First-principles data

* an O vacancy near the interface of nitrided SiO2 on the polar faces of 4H-SiC, 4.3 Å into the amorphous SiO2 from interface 2, the C face, (000-1), of 4H-SiC against nitrided SiO2, at a site bonded to 2 Si: TASK (remark: one site in one model; one charge is only metastable; not converged with the cell's size; the same calculation in HSE06 missed its lab check) transition level above valence band of 4H-SiC (+2/0) -0.05 eV